Computed values

Q: What does DD-RSH-CAM give for Pb incorporated on the Ta sublattice in orthorhombic Ta3N5 (space group #63) (on the 8f site with 6 N neighbours at a mean 2.09 Å) (remark: this method missed its lab check)?
A: The most positive stable charge is 3 e.

Task: estimate the r2SCAN with HSE06 band edges result for Ce on Zn's site in Zn4SeS3 (space group P-43m) (an ordered alloy) (remark: a charge may not be stable; not checked against measurements).
Answer: most positive stable charge 2 e

Task: estimate the r2SCAN with HSE06 band edges result for Ag on Zn's site in MgZn7Se8 (space group F-43m) (an ordered alloy, on the 4b site with 4 Se neighbours at a mean 2.47 Å) (remark: a further charge may be stable; this method missed its lab check).
Answer: most positive stable charge 0.00 e and lowest thermodynamically stable charge state -1 e

Q: What does r2SCAN+rVV10 with HSE06 band edges give for Cu on Pb's site in galena (PbS) (space group Fm-3m) (remark: this method missed its lab check)?
A: The most positive stable charge is 0.00 e and the lowest thermodynamically stable charge state is -1 e.

Task: estimate the DD-RSH-CAM result for interstitial Si in rhombohedral LaAlO3 (space group #167) (remark: a further charge may be stable; a lower state may be missing; this method missed its lab check).
Answer: most positive stable charge 4 e and lowest thermodynamically stable charge state 0.00 e

Q: What does DD-RSH-CAM give for interstitial C in luzonite Ga3AlAs4 (space group P-43m) (an ordered alloy) (remark: a lower state may be missing; this method missed its lab check)?
A: The most positive stable charge is 1 e.

Q: What does DD-RSH-CAM give for Ba on Al's site in Al4Sb3As (space group P-43m) (an ordered alloy) (remark: a charge may not be stable; this method missed its lab check)?
A: The most positive stable charge is 1 e.

Task: estimate the HSE06 hybrid DFT result for K on In's site in In3AlAs4 (space group P-43m) (an ordered alloy) (remark: a further charge may be stable).
Answer: most positive stable charge 0.00 e

Task: estimate the r2SCAN with HSE06 band edges result for Zn incorporated on the Ba sublattice in rhombohedral BaTiO3 (remark: the carriers may be the host's own; a charge may not be stable; a further charge may be stable).
Answer: most positive stable charge 4 e

Task: estimate the HSE06 hybrid DFT result for In incorporated on the Ge sublattice in triclinic ordered GeSe0.25S0.75 (space group #2) (an ordered alloy, on the 2i site with 3 S neighbours at a mean 2.44 Å) (remark: not checked against measurements).
Answer: most positive stable charge 1 e and lowest thermodynamically stable charge state -1 e

Q: What does DD-RSH-CAM give for interstitial Pt in trigonal LiNbO3 (remark: a lower state may be missing; a further charge may be stable; the carriers may be the host's own; a charge may not be stable; the guest may have taken a host atom's site; this method missed its lab check)?
A: The most positive stable charge is 6 e.

Q: What does HSE06 hybrid DFT give for Cu incorporated on the Ga sublattice in cubic ordered Ga0.75Al0.25P (space group #215) (an ordered alloy) (remark: this method missed its lab check)?
A: The most positive stable charge is 0.00 e and the lowest thermodynamically stable charge state is -2 e.

Task: estimate the r2SCAN with HSE06 band edges result for Ca incorporated on the Te sublattice in paratellurite (TeO2) (remark: a further charge may be stable).
Answer: most positive stable charge 0.00 e and lowest thermodynamically stable charge state -2 e

Task: estimate the r2SCAN+rVV10 with HSE06 band edges result for Se incorporated on the Sb sublattice in tetragonal ordered AlSb0.5As0.5 (space group #115) (an ordered alloy) (remark: this method missed its lab check).
Answer: most positive stable charge 1 e and lowest thermodynamically stable charge state 0.00 e

Q: What does r2SCAN with HSE06 band edges give for Pt incorporated on the La sublattice in bixbyite La2O3 (on the 24d site with 6 O neighbours at a mean 2.45 Å) (remark: a charge may not be stable; the carriers may be the host's own)?
A: The most positive stable charge is 4 e.

Q: What does r2SCAN with HSE06 band edges give for interstitial Fe in cubic ordered Mg0.25Zn0.75Se (space group #215) (an ordered alloy) (remark: a lower state may be missing; a further charge may be stable; a charge may not be stable)?
A: The most positive stable charge is 3 e.